First-principles data

formula & system & theory & remark & result \\
\hline
clean Ru(0001) & full inhibitor layer of 1,2,4-triazole (bound by triazole → C2H3N3*), 1.57 nm² surface unit cell, packing density 3.8 molecules/nm² & r2SCAN+rVV10 & - & workfunction 3.03 eV \\
bare Mo(110) & C atom (in C4H9S; bonded to 3 H and C) of reacted BuSH (split into C4H9S (on Mo) and H (on Mo)), coverage 0.89 per nm² & r2SCAN ΔSCF on r2SCAN+rVV10 geometries & not checked against measurements; other products may be lower; the hole is probably overscreened in this small cell & core-level C 1s binding-energy shift (relative to C bonded to 3 H and C in gaseous BuSH, after adding the adsorbate-free surface's work function) -1.22 eV; final-state (screening) part of the C 1s shift (relative to C bonded to 3 H and C in gaseous BuSH, after adding the adsorbate-free surface's work function) -1.73 eV \\
the gas-phase reaction AsH2I → AsH + HI & - & r2SCAN-D4//PBE0-D3(BJ) & not checked against measurements & ΔH(298 K) of reaction 199.2 kJ/mol \\
the aqueous reaction H2O2 + GeH2(OH)(SiH3) → H2O + GeH2(OOH)(SiH3) & undissociated molecules at 1 mol/L in pure water, no explicit solvent & DLPNO-CCSD(T)/CBS//B3LYP-D4 plus ωB97M-V/SMD solvation & checked against only a few measurements & Gibbs free energy of reaction at 25 °C 3.7 kJ/mol \\